Computed values

Within r²SCAN, a (11-20)-oriented Hg2SeTe surface (space group P3m1, #156) (4.4 Å film) is found to have a computed bandgap of 1.82 eV.

a (001)-oriented TiGeSi surface (space group C2/c, #15) (10.8 Å film) was studied in WC, where its computed bandgap equals 0.00 eV.